| crystal | functional | remark | result | experiment |
|---|---|---|---|---|
| Pbcn BiVO4(010) on Pca21 HfO2(100) | r²SCAN+rVV10 with HSE06 band edges | - | valence band offset of BiVO4 with respect to HfO2 -0.02 eV; conduction band offset of BiVO4 with respect to HfO2 -2.51 eV | - |
| monoclinic InNbO4(010) covered by orthorhombic MgTi2O5(110) | r²SCAN+rVV10 with HSE06 band edges | - | valence band offset of MgTi2O5 with respect to InNbO4 0.28 eV; conduction band offset of MgTi2O5 with respect to InNbO4 -0.14 eV | - |
| tetragonal ZnGeP2(110) covered by tetragonal CuAlS2(110) | HSE06 | not checked against measurements | valence band offset of CuAlS2 with respect to ZnGeP2 -0.63 eV; conduction band offset of CuAlS2 with respect to ZnGeP2 0.63 eV | - |
| F-43m AlP(110) on P63/mmc LiO(11-20) | r²SCAN+rVV10 with HSE06 band edges | - | valence band offset of AlP with respect to LiO 1.86 eV; conduction band offset of AlP with respect to LiO -0.23 eV | - |
| orthorhombic CaTiO3(001) covered by cubic Ge(110) | r²SCAN+rVV10 with HSE06 band edges | - | valence band offset of Ge with respect to CaTiO3 3.91 eV; conduction band offset of Ge with respect to CaTiO3 0.65 eV | - |
| orthorhombic Sc2S3(001) covered by cubic HfO2(110) | r²SCAN+rVV10 with HSE06 band edges | - | valence band offset of HfO2 with respect to Sc2S3 -1.38 eV; conduction band offset of HfO2 with respect to Sc2S3 2.12 eV | - |
| cubic GaAs(100) covered by tetragonal InGaP2(001) [zincblende (100)], lattice match 2 | HSE06 | not checked against measurements | valence band offset of InGaP2 with respect to GaAs -0.38 eV; conduction band offset of InGaP2 with respect to GaAs 0.08 eV | the interface of GaAs with Ga0.5In0.5P: conduction band offset 137 meV, or 0.137 eV (Ga0.5In0.5P's edge is the higher, composition x about 0.5, BEEM spectroscopy); the interface of In0.5Ga0.5P with GaAs: valence band offset 0.24 eV (in size, capacitance profiling) |
| tetragonal CdSnP2(110) covered by tetragonal CuAlTe2(110) | r²SCAN+rVV10 | not checked against measurements | valence band offset of CuAlTe2 with respect to CdSnP2 0.51 eV; conduction band offset of CuAlTe2 with respect to CdSnP2 1.24 eV | - |
| trigonal PtS2(0001) covered by orthorhombic Na2PtO2(011) | r²SCAN+rVV10 with HSE06 band edges | - | valence band offset of Na2PtO2 with respect to PtS2 0.02 eV; conduction band offset of Na2PtO2 with respect to PtS2 2.00 eV | - |
| tetragonal GdVO4(100) covered by trigonal Ge2Sb2Te5(0001) | r²SCAN+rVV10 with HSE06 band edges | 4f levels left out | valence band offset of Ge2Sb2Te5 with respect to GdVO4 3.82 eV; conduction band offset of Ge2Sb2Te5 with respect to GdVO4 -0.31 eV | - |
| R-3m KLaO2(0001) on P42/nmc HfO2(101) | r²SCAN+rVV10 with HSE06 band edges | - | valence band offset of KLaO2 with respect to HfO2 5.21 eV; conduction band offset of KLaO2 with respect to HfO2 4.03 eV | - |
| orthorhombic RuSb2(110) covered by rhombohedral RbPrSe2(10-14) | r²SCAN+rVV10 with HSE06 band edges | 4f levels left out | valence band offset of RbPrSe2 with respect to RuSb2 -1.11 eV; conduction band offset of RbPrSe2 with respect to RuSb2 0.88 eV | - |
| cubic AlP(110) covered by tetragonal MgGeP2(110) | r²SCAN+rVV10 with dielectric-dependent hybrid r²SCAN band edges | not checked against measurements | valence band offset of MgGeP2 with respect to AlP 0.27 eV; conduction band offset of MgGeP2 with respect to AlP -0.01 eV | - |
| tetragonal Ga2AsP(100) [zincblende (110)] covered by cubic AlAs(110) | r²SCAN+rVV10 with dielectric-dependent hybrid r²SCAN band edges | not checked against measurements | valence band offset of AlAs with respect to Ga2AsP -0.41 eV; conduction band offset of AlAs with respect to Ga2AsP -0.01 eV | - |
| tetragonal HfSiO4(100) covered by monoclinic Y2SiO5(10-1) | r²SCAN+rVV10 with HSE06 band edges | - | valence band offset of Y2SiO5 with respect to HfSiO4 0.35 eV; conduction band offset of Y2SiO5 with respect to HfSiO4 -0.38 eV | - |
| tetragonal CuAlTe2(110) covered by orthorhombic BaMgF4(010) | r²SCAN+rVV10 with HSE06 band edges | - | valence band offset of BaMgF4 with respect to CuAlTe2 -6.06 eV; conduction band offset of BaMgF4 with respect to CuAlTe2 1.30 eV | - |